Computed values

Within r2SCAN+rVV10 with HSE06 band edges, an YSe(100)/Bi$_{2}$S$_{3}$(100) stack (remark: this method failed a lab check: a barrier's change between two metals on one substrate) is found to have an n-SBH of -0.381 eV and a p-SBH of 2.01 eV.

Within r2SCAN+rVV10 with HSE06 band edges, MoSSe monolayer (Se side down) on an Au(111) electrode (remark: this method failed a lab check: a barrier's change between two contacts, against spectra) is found to have an n-SBH of 0.924 eV and a p-SBH of 1.02 eV.